Computed values

| crystal | symmetry | system | method | remark | result |
|---|---|---|---|---|---|
| sphalerite (zinc(II) sulfide) | - | interstitial Ta | DD-RSH-CAM | a lower state may be missing; spin-orbit coupling matters here, and is left out; less sure for a partly filled d or f shell; this method missed its lab check | (2+/3+) charge transition level above the VBM 1.03 eV; (2+/3+) charge transition level below the CBM 3.07 eV; (+/2+) charge transition level above the VBM 2.91 eV; (+/2+) charge transition level below the CBM 1.18 eV; (-/+) charge transition level above the VBM 3.77 eV; (-/+) charge transition level below the CBM 0.32 eV |
| Si2N2O | Cmc21 | Ni on Si's site, charge -2, spin 1, about C1 symmetry, nucleus: Ni with 1 O at 1.88 Å and 3 N at 1.93 to 1.96 Å, part of the defect and with the most spin | DD-PBE0 on HSE06 geometries | not checked against measurements; the sign means little, as η is near 1 | nickel-61 quadrupolar coupling constant CQ 29.9 MHz |